{"compound": "tetragonal Zr2InAl", "space_group": "P4/mmm", "method": "DFT (r2SCAN)", "a-axis length [Å]": 3.075, "c-axis lattice parameter [Å]": 8.704, "crystal density [g cm⁻³]": 6.543, "mean NN distance [Å]": 2.992, "avg. distance from Zr to its 12 NNs [Å]": 3.077}
{"compound": "Cu2CdSnS2Te2", "space_group": "Fmm2", "system": "at 0.5 GPa", "method": "DFT (r2SCAN)", "a-axis length [Å]": 8.330, "b [Å]": 8.353, "c-axis lattice parameter [Å]": 11.61, "crystal density [g cm⁻³]": 5.570, "mean NN distance [Å]": 2.443, "minimum first-shell coordination distance d_min of Sn [Å]": 2.490}